First-principles data

ZnMg<sub>3</sub>Se<sub>2</sub>Te<sub>2</sub> [Pmm2] | DFT-LDA (remark: doubtful) | hole effective mass (harmonic mean over directions) 0.356 m_0
USbAsO<sub>6</sub> [C2/m], superlattice, 2/2 stacking | r2SCAN+D3(BJ) | hole effective mass (harmonic mean over directions) 1.417 m_0